hydroxylated anatase TiO2(001) surface (4.7 terminal OH/nm²), surface Ti atom (bonded to 5 O, and to O of the adsorbate; 1.6 Å below the adsorbate-free surface's top heavy atom) beside intact adsorbed EtOH, adsorbed at an areal density of 0.78/nm² by PBEsol ΔSCF on r2SCAN+rVV10 geometries (remark: the real surface's full reconstruction is left out; less sure for a transition metal in a compound) => Ti 2p3/2 core-level shift with respect to the substrate line 0.06 eV
bare TiN(100), surface Ti atom (bonded to 5 N, and to Cl of the adsorbate; level with the adsorbate-free surface's top heavy atom; one of 2 alike) beside the adsorbed product of the step TiCl4 → TiCl3* + Cl*, coverage 0.86 per nm² by r2SCAN ΔSCF on r2SCAN+rVV10 geometries (remark: its lab check passed, but had no case like this; not fully relaxed in its magnetic state; the product may have lower forms) => Ti 2p3/2 core-level shift with respect to the substrate line 0.05 eV, initial-state contribution to the Ti 2p3/2 core-level shift relative to the substrate peak 0.21 eV, final-state term of ΔE_B(Ti 2p3/2) relative to the substrate peak -0.16 eV
clean C54-TiSi2(001), surface Ti atom (bonded to 7 Si, and to O of the adsorbate; 0.1 Å above the adsorbate-free surface's top heavy atom) beside intact adsorbed SiMe3(OMe), adsorbed at an areal density of 0.64/nm² by PBEsol ΔSCF on r2SCAN+rVV10 geometries (remark: its lab check passed, but had no case like this; the thin slab distorts; the surface is metastable, as it has a lower form; at best metastable, as a reacted form is lower; a bond of the surface opens) => Ti 2p3/2 core-level shift with respect to the substrate line 0.69 eV